Simulation summary

r²SCAN predicts that a (1 0 2) slab of GaAl$_{3}$As$_{4}$ (I$\bar{4}$2m) has a γ$_{surf}$ of 0.8 J/m².
r²SCAN gives the (11-21) surface of Sc3Os3Ge2B (P-62m) a γ$_{surf}$ of 2.1 J/m².